Simulation summary

* (100)-oriented ReO3-type AlF₃ surface, outermost layer half a plane of F, subsurface AlF₂, from the bulk band edges: r²SCAN ionization energy 12.1 eV